{"compound": "bare Cu(111)", "system": "ordered monolayer of the phosphonic acid C4H11O3P (R-PO(OH)2 → RPO3* + H2, R = butyl), 5.21 molecules per nm², 2 per cell", "method": "r2SCAN+rVV10 on rev-vdW-DF2 geometries", "remark": "this kind of calculation missed its lab check; such changes were mostly too negative; includes a rearrangement of the surface; without spin, though the layer may be magnetic", "WF shift vs. uncoated substrate [eV]": -0.53}
{"compound": "clean monoclinic HfO2(001)", "system": "ordered monolayer of the phosphonic acid C6H7O3P (R-PO(OH)2 → RPO3H* + H*, R = phenyl, H* on a surface anion), 3.79 molecules per nm², 2 per cell", "method": "r2SCAN+rVV10 on rev-vdW-DF2 geometries", "remark": "this kind of calculation missed its lab check; such changes were mostly too negative; includes a rearrangement of the surface", "work function change upon coating (vacuum level shift, no band bending) [eV]": -1.78}
{"compound": "unmodified molybdenum (110)", "system": "ordered monolayer of the carboxylic acid C3H6O2 (R-COOH → RCOO* + ½ H2, R = ethyl), 4.77 molecules per nm², 1 per cell", "method": "rev-vdW-DF2", "remark": "this kind of calculation missed its lab check; such changes were mostly too negative; a carboxylate has bent over, and binds through its carbon too", "WF shift vs. uncoated substrate [eV]": -0.93}
{"compound": "clean α-Al2O3(0001) surface", "system": "ordered monolayer of the carboxylic acid C12H22O2 (R-COOH → RCOO* + H*, R = undec-10-enyl, H* on a surface anion), 3.41 molecules per nm², 2 per cell", "method": "optB88-vdW on rev-vdW-DF2 geometries", "remark": "this kind of calculation missed its lab check; such changes were mostly too negative", "work function change upon coating (vacuum level shift, no band bending) [eV]": -0.57}